- ScGaBr6 (space group Fm-3m): LAK E_form -1.3 eV/atom
- Ni3Pd2CuSn2 (space group Pm): r²SCAN E_form -0.2 eV/atom
- CaSc2O4 (space group Fd-3m): MACE-MPA-0+D3(BJ) (machine-learned potential) E_form -3.6 eV/atom
- LiTaS3 (space group R3c): MACE-MPA-0 (machine-learned potential) E_form -0.9 eV/atom
- Ta6C3N (space group R3): r²SCAN E_form -0.8 eV/atom
- WMoSe4 (space group Cmm2): RPA@r²SCAN E_form -0.7 eV/atom
- Hf2Ta3Al6 (space group Cmmm): optB88-vdW (remark: doubtful: it includes the strain energy of another functional's geometry) E_form -0.2 eV/atom
- V2Ru (space group P-3m1): HSE06 (remark: doubtful: it includes the strain energy of another functional's geometry) E_form -0.4 eV/atom
- YCoRuGe2 (space group I-4m2): HSE06 (remark: doubtful: it includes the strain energy of another functional's geometry) E_form -0.6 eV/atom
- CrTeO6 (space group P4/mmm): r²SCAN E_form -1.0 eV/atom
- NaLaIn2Cl6 (space group R3): MACE-MPA-0 (machine-learned potential) E_form -1.8 eV/atom
- SrNi3O4 (space group Cmmm): r²SCAN+rVV10 E_form -1.5 eV/atom
- Pt2MoS4Se2 (space group P-6m2): r²SCAN (remark: doubtful: it includes the strain energy of another functional's geometry) E_form -0.1 eV/atom
- SbSeBr (space group P3m1): r²SCAN+D3(BJ) E_form -0.5 eV/atom
- K2SnBrI3 (space group I4mm): r²SCAN E_form -1.3 eV/atom
- VTl2F4 (space group I4/mmm): PBEsol E_form -2.0 eV/atom